crystal; symmetry; case; functional; remark; result
4H-SiC; P63mc; Cl on C's site next to interstitial H, 4H polytype, charge +1, spin 1/2, on the quasi-cubic site of C, about C1 symmetry, nucleus: Si with 4 C at 1.89 to 1.90 Å and 1 Si at 2.61 Å, 2.61 Å from the atom with the most spin; r²SCAN on HSE06 geometries; -; integrated spin magnetization in the atom's Voronoi volume 0.068 electrons
Cu_3 on bare Ge(100)-p(2×2) with tilted (buckled) dimers; -; putative global minimum, unreacted with the surface; rev-vdW-DF2; "the same calculation in r2SCAN+rVV10 missed its lab check; may include a change of the surface itself; an atom lies within the surface"; "energy per atom relative to the bulk metal 0.60 eV; average energy per atom needed to remove all atoms of the cluster from the surface to vacuum as free atoms 3.00 eV"